DFT results

RuCl2(CO)3 adsorbed on Ru(0001)
functional: optB88-vdW//rev-vdW-DF2
remark: the same calculation in rev-vdW-DF2 missed its lab check; some starts fell apart, so it may be short-lived
adsorption energy (negative values indicate binding): -4.75 eV
reaction energy of formation from solid ruthenium and the gases CH4, H2O, HCl and H2: 0.86 eV

AlMe3 adsorbed on fluorinated β-Ga2O3(010), with 2.9 terminal F and 8.7 bridging F per nm², undissociated, 0.73 molecules/nm²
functional: r2SCAN+rVV10
remark: not checked against measurements; partly dissociated, with a bond stretched by over 18%; counts from the monomer, though the vapour can be largely dimers; the surface is metastable, as it has a lower form; at best metastable, as a reacted form is lower in r2SCAN+rVV10
E_ads (negative for stable adsorption): -2.13 eV

MoCl5 adsorbed on Si0.5Ge0.5(100)-(2×1), with one Cl on each dimer atom, coverage 0.82 per nm², intact
functional: rev-vdW-DF2//r2SCAN+rVV10
remark: not checked against measurements; one random arrangement of the alloy
E_ads (negative for stable adsorption): -0.35 eV

ScI3 adsorbed on Al/Sc-terminated Al3Sc(111)
functional: RPBE//rev-vdW-DF2
remark: the same calculation in rev-vdW-DF2 missed its lab check
adsorption energy (negative values indicate binding): -2.21 eV
formation energy, ΔE_form, using solid Sc, HI gas and H2 gas as references: -6.34 eV

HF adsorbed on α-quartz SiO2(0001) with 9.7 geminal silanols per nm², coverage 0.70 per nm², intact
functional: CCSD(T)-corrected RPA+rSE//r2SCAN+rVV10
remark: not checked against measurements
E_ads (negative for stable adsorption): -0.46 eV

AlH2(CH3) adsorbed on the Al-terminated Al3Ta(110) surface
functional: RPBE//rev-vdW-DF2
remark: the same calculation in rev-vdW-DF2 missed its lab check
adsorption energy (negative values indicate binding): -1.70 eV
formation energy, ΔE_form, using solid Al, CH4 gas and H2 gas as references: -0.16 eV

Al(CH3)3 on CH3-covered, Al-terminated θ-CuAl2(001) (CH3 coverage 6.8 nm⁻²), surface cell area 1.46 nm²
functional: RPBE//rev-vdW-DF2
remark: the same calculation in rev-vdW-DF2 missed its lab check on clean surfaces; the surface itself rearranges
adsorption energy (negative values indicate binding): 0.22 eV

NMe3 adsorbed on bare Ge(100), with buckled dimers (p(2×2)), undissociated, 0.78 molecules/nm²
functional: ωB97M-V//r2SCAN+rVV10
remark: the same calculation in r2SCAN+rVV10 missed its lab check
E_ads (negative for stable adsorption): -1.68 eV